{"compound": "alluaudite-type NaCo3(HAsO4)2(AsO4)", "method": "HSE", "largest magnitude of the magnetisation integrated over one Co-centred atomic sphere [μB]": 2.67}
{"compound": "A15 Ta3Ge", "space_group": "Pm-3n", "method": "r²SCAN", "450 nm reflectance [%]": 55, "550 nm reflectance [%]": 55, "633 nm reflectance [%]": 58, "650 nm reflectance [%]": 58}
{"compound": "Ti6GeTe2", "space_group": "P-62m", "method": "r²SCAN", "magnetic moment [μ_B/atom]": 0.26}
{"compound": "Dy5Sb3", "space_group": "P63/mcm", "method": "r2SCAN+rVV10", "density of electronic states at εF [per eV per atom]": 0.68}
{"compound": "Na2Tl3OsO6", "space_group": "C2/m", "method": "r²SCAN", "ρλ along the worst axis [×10⁻¹⁶ Ω m²]": 155, "spin polarization P of the electric current [%]": 100}
{"compound": "YRhGa3Ge", "space_group": "I4mm", "method": "r²SCAN", "atomic volume [Å³ per atom]": 18.4}
{"compound": "H10B2N2 (hydrazine bisborane)", "space_group": "Pc", "method": "r2SCAN+rVV10 shifted to the HSE06 gap", "long-wavelength index of refraction": 1.58, "clamped-ion dielectric permittivity ε(∞)": 2.51, "index of refraction at 589 nm": 1.60, "long-wavelength birefringence": 0.048, "birefringence at a wavelength of 589 nm": 0.051, "Abbe no.": 59}
{"compound": "SrMn2As2", "space_group": "I4/mmm", "method": "r²SCAN", "splitting between the top valence band and the next same-spin band [eV]": 0.20}